Simulation summary

| compound | system | method | remark | ¹⁷O quadrupolar coupling constant C_Q [MHz] |
|---|---|---|---|---|
| amorphous InGaZnO_x (In/Ga/Zn molar ratio 2/1/2) | O atom (bonded to 1 In, 1 Ga and 1 Zn; to 1 In, 1 Ga and 2 Zn without the defect; 2.80 Å from the defect) at an O vacancy (charge +2; the missing O was bonded to 2 In, 1 Ga and 1 Zn; nearest metals Ga at 2.1 Å, Zn at 2.4 Å, In at 2.4 Å, In at 2.7 Å and Ga at 3.0 Å) | HSE06 on r²SCAN geometries | such values missed their lab check; a learned potential made the glass; includes a lasting rearrangement of the glass | 3.95 |